[HSE06 on r²SCAN+rVV10 geometries] polar orthorhombic (Pca21) Hf0.5Zr0.5O2 with Lu on 6.25% of the cation sites and compensating vacancies on 1.56% of the O sites, film orientation (111), 0% biaxial strain, single quasi-random Hf15Zr15Lu2O63 supercell, lowest unconstrained path located for switching 32 formula units (remark: not checked against measurements; its saddle is one of uniform reversal): energy barrier for polarization reversal = 41.8 meV per formula unit
[r²SCAN+rVV10] wz-ZnO alloyed with Se at an anion fraction of 8.33%, stress-free conditions, Zn48O44Se4 computational cell, concerted polarization reversal of the whole cell via the layered hexagonal geometry (remark: not checked against measurements): energy barrier for polarization reversal = 173.7 meV per formula unit, energy difference between the reversed and initial states at fixed dopant positions = 0.0 meV per formula unit, P_sp (half the switching charge along c) = 81.8 μC/cm2
[r²SCAN+rVV10] polar orthorhombic (Pca21) HfO2 with La on 6.25% of the cation sites and compensating vacancies on 1.56% of the O sites, (111) film at -1% biaxial strain, one quasi-random Hf30La2O63 cell, uniform polarization reversal with oxygen crossing the cation planes, through Pbcm (remark: not checked against measurements): energy barrier for polarization reversal = 148.3 meV per formula unit, energy difference between the reversed and initial states at fixed dopant positions = 8.6 meV per formula unit, P_sp (half the switching charge along c) = 65.3 μC/cm2, spontaneous polarization along the film normal = 38.4 μC/cm2
[DFT-LDA] polar orthorhombic (Pca21) ZrO2 with Pr on 6.25% of the cation sites and compensating vacancies on 1.56% of the O sites, unstressed, one Zr30Pr2O63 SQS, uniform polarization inversion, SA-type oxygen displacement across the cation planes, Pbcm structure on the path (remark: not checked against measurements): energy barrier for polarization reversal = 125.0 meV per formula unit, energy difference between the reversed and initial states at fixed dopant positions = 3.8 meV per formula unit, P_sp (half the switching charge along c) = 65.8 μC/cm2
[HSE06 on r²SCAN+rVV10 geometries] wurtzite ZnS containing 50 at.% magnesium relative to total cations, σ = 0, Zn24Mg24S48 SQS (one configuration), lowest path found for P reversal of 48 f.u., no constraint on the path (remark: not checked against measurements): energy barrier for polarization reversal = 59.0 meV per formula unit
[r2SCAN meta-GGA] Y/W co-substituted Pca2₁ HfO2 (Y on 12.5% of cation sites, W on 6.25% of cation sites), stress-free, one Hf26Y4W2O64 SQS, homogeneous ferroelectric reversal along the tetragonal-mediated path (remark: not checked against measurements; probably an upper bound): energy barrier for polarization reversal = 32.3 meV per formula unit
[DFT (PBEsol)] Mg and Mo co-doped wurtzite GaN (12.5% and 4.17% of cation sites, respectively), σ = 0, Ga40Mg6Mo2N48 SQS (one configuration), lowest path found for P reversal of 48 f.u., no constraint on the path (remark: not checked against measurements): energy barrier for polarization reversal = 94.9 meV per formula unit
[DFT-LDA] polar orthorhombic (Pca21) Hf0.5Zr0.5O2 with Mg on 3.12% of the cation sites and compensating vacancies on 1.56% of the O sites, (001) film at +1% biaxial strain, one quasi-random Zr16Hf15MgO63 cell, lowest unconstrained path found for polarization reversal in 32 formula units (remark: not checked against measurements; the path passes a structure below both polar states; the saddle is unconfirmed): energy barrier for polarization reversal = 24.6 meV per formula unit
[HSE06 on r²SCAN+rVV10 geometries] Zn and Ti co-doped wurtzite AlN (8.33% and 8.33% of cation sites, respectively), film orientation (0001), -2% biaxial strain, single quasi-random Al40Zn4Ti4N48 supercell, lowest unconstrained path located for switching 48 formula units (remark: not checked against measurements): energy barrier for polarization reversal = 85.3 meV per formula unit
[DFT (PBEsol)] Pca2₁ ZrO2 with 12.5% Ti on the cation sites, (111) film, 0% biaxial strain, Zr28Ti4O64 SQS cell, homogeneous polarization switching via Pbcm with O crossing the cation planes (remark: not checked against measurements): energy barrier for polarization reversal = 107.1 meV per formula unit, energy difference between the reversed and initial states at fixed dopant positions = 0.0 meV per formula unit, P_sp (half the switching charge along c) = 69.6 μC/cm2
[HSE06 on r²SCAN+rVV10 geometries] w-ZnO with 12.5% Y and 6.25% compensating vacancies on the cation sublattice, 0 GPa, one Zn39Y6O48 quasirandom supercell, spatially uniform +P to −P switching through P6_3/mmc (remark: not checked against measurements; includes an atom's hop to another site): energy barrier for polarization reversal = 133.2 meV per formula unit
[HSE06 on r²SCAN+rVV10 geometries] wurtzite ZnS containing 33.3 at.% cadmium relative to total cations, 0 GPa, one Zn32Cd16S48 quasirandom supercell, spatially uniform +P to −P switching through P6_3/mmc (remark: not checked against measurements): energy barrier for polarization reversal = 290.4 meV per formula unit